DFT results

BaRh2Sb2 (I4/mmm) | PET-MAD-S 1.6 (machine-learned potential) (remark: without LO-TO splitting) | ω$_{max}$(Γ): 214 cm-1